DFT results

trigonal As2 Ba1 Ca1 Cu2 (P$\bar{3}$m1); r2SCAN meta-GGA; ħω_p 0.84 eV; r.m.s. Fermi speed 2.85 ×10⁵ m/s; resistivity–mean free path product (ρλ) 235 ×10⁻¹⁶ Ω m²; lowest Drude plasma frequency 0.47 eV; highest plasma frequency ω$_{p}$ in any direction 0.97 eV; figure of merit ρλ along the optimal transport axis 187 ×10⁻¹⁶ Ω m²
trigonal La3 N2 S1 (P$\bar{3}$m1); r2SCAN meta-GGA; La 5d orbital occupancy per atom 1.5; DOS-weighted average of E − E$_{F}$ over occupied La 5d states -2.81 eV; La 4f orbital occupancy per atom 0.2; DOS-weighted average of E − E$_{F}$ over occupied La 4f states -2.66 eV; N 2p orbital occupancy per atom 4.0; DOS-weighted average of E − E$_{F}$ over occupied N 2p states -2.68 eV